Calculated properties

CuAl2 (I4/mcm), unsupported (110) film with a thickness of 0.71 nm, made, 7 atomic layers, both faces Al-terminated and cut 0.77 Å above the next Cu layer, 300 K, current along [001] by RPBE on rescaled r2SCAN geometries (remark: not checked against measurements) => ballistic Landauer conductance per unit width at μ − EF = -0.2 eV 9.04 G₀/nm, ballistic Landauer conductance per unit width at μ − EF = -0.1 eV 8.95 G₀/nm, ballistic Landauer conductance per unit width at μ − EF = +0.1 eV 8.63 G₀/nm, ballistic Landauer conductance per unit width at μ − EF = +0.2 eV 8.63 G₀/nm
amorphous InGaZnO4 cooled from the melt at 3 K/ps, O atom (bonded to 1 In, 1 Ga and 1 Zn; 2.86 Å from the defect) at an O vacancy (charge 0; the missing O was bonded to 3 In; nearest metals In at 1.9 Å, In at 2.0 Å, In at 2.1 Å, Zn at 2.9 Å and Ga at 3.4 Å) by HSE06 on r2SCAN geometries (remark: such values missed their lab check; a learned potential made the glass) => ¹⁷O quadrupolar coupling constant C_Q 4.95 MHz
gas-phase dissociative ionization e⁻ + AlMe(NEt2) → Al(NEt2) + CH3⁺ + 2 e⁻ by ωB97M-V//ωB97X-D3(BJ) (remark: not checked against measurements) => thermochemical reaction threshold ΔE(0 K) 11.28 eV
clean Cu(111), ordered monolayer of the alkyne C12H5F17 (R-C≡CH → RCC* + ½ H2, R = 1H,1H,2H,2H-perfluorodecyl) by r2SCAN+rVV10 on rev-vdW-DF2 geometries (remark: this kind of calculation missed its lab check) => packing density with the lowest energy per molecule among 2.6, 3.04 and 3.64 3.04 molecules/nm²
gas-phase dissociative ionization e⁻ + InH2(NHtBu) → InH2⁺ + NHtBu + 2 e⁻ by CCSD(T)//ωB97X-D3(BJ) (remark: not checked against measurements) => thermochemical reaction threshold ΔE(0 K) 9.80 eV
clean Ru(0001), reaction [C4H7O]* + Ru(dmbd)(CO)3 → [C4H7O]Ru(dmbd)(CO)2* + CO (Ru(dmbd)(CO)3 = tricarbonyl(2,3-dimethylbutadiene)ruthenium) at a full inhibitor layer of butanal (bound by butanal → C4H7O* + ½ H2; 3.8 per nm²), less one molecule per cell,, 1.57 nm² cell by optB88-vdW//r2SCAN+rVV10 (remark: not checked against measurements) => ΔEr for non-interacting reactants going to non-interacting products -0.56 eV
Si2H6 adsorbed on fluorinated wurtzite ZnO(10-10), with 11.9 F per nm², coverage 0.75 per nm², intact by rev-vdW-DF2//r2SCAN+rVV10 (remark: not checked against measurements; the surface is metastable, as it has a lower form; at best metastable, as a reacted form is lower in r2SCAN+rVV10) => adsorbate binding energy Eb (more negative = stronger binding) -0.36 eV
the aqueous cleavage of the Si-N bond of Si(OH)3-NH2 (a cluster model of silicon nitride) by water, 1 further explicit water, in pure water, associative path by DLPNO-CCSD(T)/CBS//B3LYP-D4 plus ωB97M-V/SMD solvation (remark: this method missed its lab check) => Gibbs free energy of the reactant complex relative to the separated reactants at 25 °C 16.1 kJ/mol, Gibbs activation energy ΔG‡ of TS1 measured from the separate reactants (2 H transfers with formation of the Si-O bond, 25 °C) 76.0 kJ/mol, relative Gibbs energy of the intermediate adduct (25 °C, separated reactants taken as zero) -5.8 kJ/mol, free energy of the second transition state (Si–N bond breaking) relative to the isolated reactants at 25 °C 4.1 kJ/mol, relative Gibbs energy of the post-reaction complex (25 °C, separated reactants as zero) -34.0 kJ/mol
vacancy-compensated Mg-doped Pca2₁ HfO2, Mg on 3.12% of cation sites and vacancies on 1.56% of O sites, (111) film at +2% biaxial strain, one quasi-random Hf31MgO63 cell, uniform polarization reversal through the tetragonal structure by PBEsol (remark: not checked against measurements; the tetragonal structure is distorted) => ΔEsw (switching barrier) 46.5 meV per formula unit, reaction energy of polarization switching, E_final − E_initial, without dopant rearrangement 5.7 meV per formula unit, Ps = ΔP/2 along the c axis 45.5 μC/cm²
amorphous SiO2 containing one OH for every six silicon atoms (simulated as Si36O75H6), reaction Si-OH + HF → Si-F + H2O of one molecule with one Si-OH bond, mean over 3 typical bonds by r2SCAN+rVV10 (remark: this method missed its lab check on reaction energies; the glass is a bond-switching model) => E(reacted glass) + E(gas-phase by-product) − E(pristine glass) − E(gas-phase reactant) -0.28 eV
5-layer stack of WS2 in AbA BcB CbC BcB CbC stacking, sites lettered from the bottom, anions in capitals by optB86b-vdW (remark: not checked against measurements) => a (constrained to the monolayer lattice constant aML) 3.168 Å, interlayer binding energy per unit area per interface 25.33 meV/Å^2, potential step (top vacuum minus bottom vacuum) -57.7 mV, out-of-plane dipole moment per unit area P_2D (positive upward) -0.511 pC/m
hexafluorobutadiene adsorbed on hydroxylated monoclinic HfO2(-111), with 2.3 terminal OH, 2.3 bridging OH and 2.3 H2O per nm², coverage 0.76 per nm², intact by RPBE-D3//r2SCAN+rVV10 (remark: not checked against measurements; at best metastable, as a reacted form is lower in r2SCAN+rVV10) => adsorbate binding energy Eb (more negative = stronger binding) -0.38 eV
H-terminated Si(110) (one H per top Si atom) with 2.4 H per nm² replaced by Br, removal of one surface atom as SiBr(g), 1.25 nm² cell by HSE06//r2SCAN+rVV10 (remark: not checked against measurements; an upper bound) => lowest-energy removal cost among the sites examined, any ligands taken off the surface 5.44 eV
amorphous InGaZnO_x (In/Ga/Zn molar ratio 5/1/6), O atom (bonded to 1 In and 3 Zn; 3.82 Å from the defect) at interstitial H (charge -1; as a hydroxyl; nearest metals Zn at 2.5 Å, In at 2.6 Å, In at 2.6 Å, Ga at 2.7 Å and Zn at 2.9 Å) by LAK on r2SCAN geometries (remark: such values missed their lab check; a learned potential made the glass; it may ionize in a larger cell; metals trap two of the electrons, and in HSE06 such forms are almost never as stable as charge +1) => ¹⁷O quadrupolar coupling constant C_Q 1.05 MHz
substitutional N at the O site in an amorphous ZrO2 stack between TiN(001) electrodes with 5.2 extra O/nm², 2.0 Å from the electrode's outer plane at interface 1, at a site bonded to 1 Ti + 2 Zr, 8.6×10¹³ per cm² by PBEsol (remark: one site in one model) => number of electrons donated to the metal gate by the defect, Bader partitioning -0.19, Bader charge on N -1.38 e
clean Mo(110), reaction SiH3(NiPr2) → SiH2(NiPr2)* + H* (SiH3(NiPr2) = (diisopropylamino)silane) at a full inhibitor layer of (dimethylamino)trimethylsilane (bound by SiMe3(NMe2) → SiC5H14N* + ½ H2; 2.0 per nm²), 1.54 nm² cell, gas at 10 Pa by transition-state theory on optB88-vdW//r2SCAN+rVV10 (remark: not checked against measurements; an upper limit; its electronic state is in doubt; other bonds change too; the inhibitors move aside, over an unknown barrier; with estimated vibrations) => log₁₀ of the net reaction rate per surface site (s⁻¹) at 150 °C, side reactions ignored 4.3, log₁₀ of the net reaction rate per surface site (s⁻¹) at 250 °C, side reactions ignored 4.3, log₁₀ of the net reaction rate per surface site (s⁻¹) at 350 °C, side reactions ignored 4.3
MgF2 (P4_2/mnm), cleavage along the (001) plane, rutile-type structure, cut between atomic planes 1.52 Å apart, with Mg and F outermost on both sides by r2SCAN (remark: on a k-mesh that may miss the band edges) => calculated Eg (rigid opening δ = 0.15 Å) 8.01 eV, calculated Eg (rigid opening δ = 0.3 Å) 7.87 eV, calculated Eg (rigid opening δ = 0.45 Å) 7.67 eV, calculated Eg (rigid opening δ = 0.49 Å) 7.60 eV, calculated Eg (rigid opening δ = 0.6 Å) 7.42 eV, calculated Eg (rigid opening δ = 0.8 Å) 7.07 eV
amorphous InGaZnO_x (In/Ga/Zn molar ratio 10/1/1), In atom (with a share of the trapped electrons; neighbours O at 2.13, 2.14 and 2.19 Å; nearest metal In at 3.00 Å; 2.39 Å from the defect) at interstitial H (charge -1; as a hydroxyl; nearest metals In at 2.4 Å, In at 2.5 Å, In at 2.6 Å, In at 2.7 Å and In at 2.9 Å) by r2SCAN ΔSCF (remark: not checked against measurements; a learned potential made the glass; the structure isn't a minimum in HSE06; it may ionize in a larger cell; metals trap two of the electrons, and in HSE06 such forms are almost never as stable as charge +1; includes a lasting rearrangement of the glass; without the cell's charged background, about 0.2 eV higher per unit of positive charge) => In 3d chemical shift in binding energy, referenced to the average of all In sites in the defect-free film -0.22 eV
*CH3CHCH2N(CH3)CH3 → *CH3CCH2N(CH3)CH3 + *H on the Ni/Si-terminated NiSi(111) facet by rev-vdW-DF2 (remark: not checked against measurements) => reaction energy with each species adsorbed separately -0.12 eV
Cu-substituted tetragonal MoSi2(112) (Si-terminated, one Si → Cu, site depth 4.4 Å) by rev-vdW-DF2 => height h of Cu above the top atoms of the bare surface -4.33 Å, distance of Cu from the ideal lattice position 0.05 Å, Cu–Si NN distance 2.52 Å, Cu–Mo NN distance 2.68 Å, Bader charge on Cu -0.18 e, maximum host-atom displacement Δr_max 0.20 Å
α-quartz SiO2 (P3221), Ge on Si's site next to a vacancy of O, charge +1, spin 1/2, about C1 symmetry, nucleus: Si with 4 O at 1.61 to 1.62 Å, 3.2 Å from the atom with the most spin by HSE06 (remark: this charge is never the stable one; the isotropic part lacks core polarization) => Fermi-contact hyperfine coupling a for silicon-29 -24.8 MHz, A_dip(²⁹Si) (A∥ = A_iso + 2A_dip) -2.23 MHz
Si–O bond cleavage in Si(OH)3-OAs(OH)2 (a cluster model of As-doped oxide) by aqueous H3PO4, 3 further explicit waters, etchant at 1 mol/L, associative path by B3LYP-D4/C-PCM (remark: this method missed its lab check) => Gibbs free energy increase at 25 °C between the two points that define the ωB97M-V barrier 55.0 kJ/mol
β-Si3N4(0001) with 6.0 NH2 and 6.0 NH per nm², etch step (*N)2(*NH)Si(OH) + HCOOH(g) → (*N)(*NH)Si(OCHO)(OH) + *NH (HCOOH breaking the Si-N back bond (to *N)), 1.50 nm² cell by r2SCAN+rVV10 => vacuum-aligned HOMO level of the starting slab -4.49 eV, E_LUMO − E_vac of the slab before reaction -0.58 eV, change in outward dipole moment per cell from the initial surface to the adsorbed products -0.13 e Å
gas-phase reaction Hf(NMe2)3(OtBu) → Hf(NMe2)3(OH) + Me2C=CH2 by transition-state theory on r2SCAN-D4//PBE0-D3(BJ) (remark: not checked against measurements) => log10 k_uni (s⁻¹) in the high-pressure limit at 200 °C -12.6, log10 k_uni (s⁻¹) in the high-pressure limit at 300 °C -8.0, log10 k_uni (s⁻¹) in the high-pressure limit at 400 °C -4.8
CHCHCHCCHCHC(ads) → CCHCHCCHCHC(ads) + H(ads) on the Rh(211) surface by harmonic transition-state theory on r2SCAN+rVV10//rev-vdW-DF2 (remark: the same calculation in rev-vdW-DF2 missed its lab check on barriers; the slab's lower magnetic state isn't used) => log10(k1/s⁻¹), forward step, T = 200 °C 12.6, log10(k1/s⁻¹), forward step, T = 300 °C 12.8, log10(k1/s⁻¹), forward step, T = 400 °C 12.9, log10 of the reverse rate coefficient in s⁻¹ per surface site at 300 °C, for unit coverages of the reacting species 6.8
amorphous InGaZnO_x (In/Ga/Zn molar ratio 1/4/1), O atom (bonded to 1 In and 2 Ga; 3.13 Å from the defect) at an O vacancy holding two H (charge +2; as one H on metal and a hydroxyl; the missing O was bonded to 3 Ga; nearest metals Ga at 1.8 Å, Ga at 2.4 Å, Ga at 2.8 Å, Ga at 2.9 Å and Ga at 3.1 Å) by HSE06 on r2SCAN geometries (remark: such values missed their lab check; a learned potential made the glass) => ¹⁷O quadrupolar coupling constant C_Q 5.34 MHz
the reaction Ti(N(CH3)2)3(Cp)* + H* → Ti(N(CH3)2)3* + CpH* on Al-terminated Al3Ti(110) by optB88-vdW//rev-vdW-DF2 (remark: the same calculation in rev-vdW-DF2 missed its lab check; only an estimate, as no saddle converged) => ETS − EIS, with the reactants adsorbed separately as the initial state 1.79 eV
aqueous-phase ligand exchange [Al(HO2)(H2O)5]²⁺ + HO2⁻ → [Al(HO2)2(H2O)4]⁺ + H2O, ligand, in any protonation state: peroxide by LC-ωPBE-D3(BJ)/SMD//B3LYP-D4 with no outer waters (remark: the same calculation in ωB97M-V/SMD missed its lab check; the method's mean absolute error on like measurements is 8.8 log units) => lg K for complex formation at 25 °C 16.1
missing O atom near the interface of amorphous HfO2 with amorphous SiO2, 2.0 Å into the amorphous HfO2 from interface 1, total charge 0, reaction: among the atoms of the O vacancy + H2, a step that breaks Hf-H, Hf-O, Hf-H, Hf-O, Hf-O and Hf-H and forms Hf-O, Hf-H, Hf-O, Hf-O, Hf-O, Hf-O, Hf-H, Hf-H and O-Si by r2SCAN+rVV10 (remark: one path at one site in one model; may include a change elsewhere in the stack; the start was held apart, and is no minimum; the start differs between HSE06 and r2SCAN; not checked against measurements) => initial-state energy relative to the isolated neutral site and gas-phase H2 0.08 eV
gas-phase reaction cyclo[CH2CH2CH2CH2CHCH] → cyclo[CH2CH2CHCH2CHCH] + H by r2SCAN-D4//PBE0-D3(BJ) (remark: not checked against measurements) => molar reaction enthalpy at 298 K 386.8 kJ/mol
Mn at the Σ11 (113)[1-10] symmetric tilt grain boundary in fcc Ir, 1.17 solute atoms per nm² by RPBE (remark: the same calculation in r2SCAN missed its lab check) => ΔE_seg of the lowest-energy segregation site vs. the most stable bulk Ir site (negative = favourable) -0.07 eV
otherwise H-terminated 4H-SiC(11-20), band of the bend of SiH bonded to three C (mixed with the motion of the slab's own bonds; skeletal bend at C bonded to four Si; the 2nd highest in wavenumber of 3 such; 8 modes per cell) at the reacting site after the step SiH4(g) → SiH3* + H* (at two bonded surface atoms (bare Si and bare C)), 1.1 nm² cell by r2SCAN+rVV10 (remark: the product may have lower forms; less sure, as it couples to atoms that were held) => weight of the assigned motion in the band 74 %